Calculated properties

| compound | symmetry | case | method | result | lab value |
|---|---|---|---|---|---|
| Mo2VNaO8 | C2/c | - | PBE+U | a-axis length 9.643 Å; b lattice parameter 11.71 Å; cell parameter along the c axis 5.054 Å; conventional unit cell angle β 90.90 degrees | - |
| NiRuGe2 | P4/mmm | under biaxial strain of +3% in the (001) plane, other dimensions fixed | MS2 | mean density of states in a window of roughly ±0.2 eV centred on EF 0.598 states/eV per atom | - |
| Li | Im-3m | - | DFT-LDA | incompressibility 16 GPa | bulk modulus = 11.5 GPa (compressibility) |
| SnZrSe4 | - | two-dimensional (2D) nanosheet, under an in-plane biaxial strain of +1.6% | PBE+SOC | electron work function 5.86 eV | - |